DFT results

[r2SCAN ΔSCF on r2SCAN+rVV10 geometries] bare Ir(111) surface, surface Ir atom (bonded to 9 Ir, and to Cl and Mo of the adsorbate; 0.1 Å above the adsorbate-free surface's top heavy atom) beside the adsorbed product of the step MoCl4* → MoCl3* + Cl* (earlier: MoCl5 dissociates at its bond to Cl), coverage 0.98 per nm² (remark: its lab check passed, but had no case like this; the product may have lower forms): core-level Ir 4f7/2 binding energy (from the Fermi level, calibrated to one measured line) = 60.60 eV, core-level Ir 4f7/2 binding-energy shift (relative to the substrate's own line) = -0.21 eV, initial-state part of the Ir 4f7/2 shift (relative to the substrate's own line) = -0.24 eV, final-state (screening) part of the Ir 4f7/2 shift (relative to the substrate's own line) = 0.03 eV